DFT results

formula	symmetry	system	method	remark	work function [eV]
AlWNbTi	P4mm	(110) slab, 11.5 Å thick layer	rev-vdW-DF2	-	4.88
In2Ag3Ca2	C2/m	(100) slab, 5.1 Å thick layer	r2SCAN meta-GGA	-	3.40
NaO3	Imm2	(010) slab, 16.2 Å thick layer	rev-vdW-DF2	-	5.59
Sn2V	-	thin (0001)-oriented layer, film thickness ~7 Å	TASK	doubtful	3.96
Al2InZn2	-	thin (100)-oriented layer, ca. 10 Å thick, in the ordered crystal's own setting	HISS	-	4.54
NbVB	I4/mmm	(001) surface, 13.0 Å film	HSE06 hybrid DFT	-	3.37
Ti5WCo4	P4/mmm	(110) surface, 4.3 Å film	HSE06 hybrid DFT	-	4.16
Ni4Rh	I4/m	(110) slab, 11.9 Å thick layer	DFT (PBEsol)	-	4.57
TaHf2Ca3N6	C2/m	(100) slab, 20.8 Å thick layer	DFT (PBEsol)	doubtful	2.01
Pd3K2Te4	Fmmm	(110) slab, 11.4 Å thick layer	DFT (PBEsol)	doubtful	4.24
Ni8Ga2Sb	C2/m	(001) surface, 16.4 Å film	DFT (PBEsol)	-	4.62
AlAg2Y3	P-3m1	(10-10) slab, 8.7 Å thick layer	rev-vdW-DF2	-	3.31
NiBaSi	-	thin (001)-oriented layer, ≈8-Å-thick layer with the outermost Si substituted by Ga, indices in the ordered crystal's lattice basis	HSE06 hybrid DFT	-	3.79
PtCo	P-3m1	(10-10) slab, 9.2 Å thick layer	BEEF-vdW	doubtful: the cells may differ in a second way, such as a distortion that only some of them made, so their differences needn't come from the stated change	5.43
RuCo5Al6	Cmmm	(010) surface, 18.1 Å film	r2SCAN meta-GGA	-	4.87
ScAsTe	Pnma	(010) slab, 7.8 Å thick layer	DFT (PBEsol)	-	4.44